Computed values

monoclinic NaAg$_{2}$TiF$_{7}$ (sodium silver titanium fluoride) in Cm, #8 by DFT-PBEsol (remark: doubtful) -> hole mass (harmonic mean over directions) 5.559 m_e
orthorhombic RbNa$_{2}$H$_{3}$ (rubidium sodium hydride) in Immm, #71 by mBEEF -> hole mass (harmonic mean over directions) 1.803 m_e